| Crystal | Symmetry | Method | Remark | Result |
|---|---|---|---|---|
| CsKCo2O4 | P4mm, No. 99 | r2SCAN+U | - | maximum local moment m_max 2.70 μB; volume magnetization μ0M 0.00 T |
| LiNiScS3 | P6_322, No. 182 | r2SCAN+rVV10 | - | maximum local moment m_max 1.37 μB; volume magnetization μ0M 0.00 T; energy of the lowest non-ferromagnetic order relative to the ferromagnetic state -131 meV per magnetic atom |
| Mn2ZrSi4O12 | P4/nbm | r2SCAN+U+rVV10 | - | maximum local moment m_max 4.22 μB; volume magnetization μ0M 0.00 T; energy of the lowest non-ferromagnetic order relative to the ferromagnetic state -2 meV per magnetic atom |
| Mn2GeO5 | C2/c, No. 15 | r2SCAN+U+rVV10 | - | maximum local moment m_max 3.24 μB; volume magnetization μ0M 0.00 T; energy of the lowest non-ferromagnetic order relative to the ferromagnetic state -21 meV per magnetic atom |
| La2MgFeO6 | I4/m | PBE | - | maximum local moment m_max 1.56 μB; volume magnetization μ0M 0.20 T; abs((N_↑ − N_↓)/(N_↑ + N_↓)) at EF 100 %; energy of the lowest non-ferromagnetic order relative to the ferromagnetic state 12 meV per magnetic atom |
| UFeSi | Pnma, No. 62 | r2SCAN | the magnetic order is undecided | maximum local moment m_max 2.05 μB; volume magnetization μ0M 0.12 T; abs((N_↑ − N_↓)/(N_↑ + N_↓)) at EF 12 % |
| MnCoZnGe | I-4m2 | r2SCAN | - | maximum local moment m_max 3.56 μB; volume magnetization μ0M 0.00 T; abs((N_↑ − N_↓)/(N_↑ + N_↓)) at EF 0.0 %; energy of the lowest non-ferromagnetic order relative to the ferromagnetic state -13.8 meV per magnetic atom |
| CdVF6 | R-3, No. 148 | r2SCAN | - | maximum local moment m_max 0.78 μB; volume magnetization μ0M 0.11 T; energy of the lowest non-ferromagnetic order relative to the ferromagnetic state 1 meV per magnetic atom |
| Mn8Al9Si7 | P4mm | r2SCAN | the magnetic order is undecided | maximum local moment m_max 0.26 μB; volume magnetization μ0M 0.04 T; abs((N_↑ − N_↓)/(N_↑ + N_↓)) at EF 87 %; energy of the lowest non-ferromagnetic order relative to the ferromagnetic state 0.0 meV per magnetic atom |
| VCrGaC | P6_3mc, No. 186 | r2SCAN | - | maximum local moment m_max 1.71 μB; volume magnetization μ0M 0.00 T; abs((N_↑ − N_↓)/(N_↑ + N_↓)) at EF 0.0 %; energy of the lowest non-ferromagnetic order relative to the ferromagnetic state -93 meV per magnetic atom |
| VReCl6 | P-31c | r2SCAN+U+rVV10 | - | maximum local moment m_max 2.36 μB; volume magnetization μ0M 0.00 T; energy of the lowest non-ferromagnetic order relative to the ferromagnetic state -68 meV per magnetic atom |
| KFe2F6 | C2/m, No. 12 | r2SCAN+rVV10 | - | maximum local moment m_max 3.75 μB; volume magnetization μ0M 0.00 T; energy of the lowest non-ferromagnetic order relative to the ferromagnetic state -3 meV per magnetic atom |